crystal & case & functional & remark & initial-state Zn 1s binding-energy shift (relative to its element's mean in the defect-free film) [eV] & initial-state Zn 1s binding-energy shift (relative to the same atom without the defect) [eV] \\
\hline
a-InGaZnO4 at a low density of 4.75 g/cm³ & Zn atom (bonded to 4 O; 3.73 Å from the defect) at an O vacancy (charge 0; the missing O was bonded to 2 Ga and 1 Zn; nearest metals Ga at 2.1 Å, Ga at 2.4 Å, Zn at 2.6 Å, In at 3.6 Å and In at 3.6 Å) & r²SCAN & not checked against measurements; a learned potential made the glass; with the core hole its sign may differ & 0.35 & -0.07 \\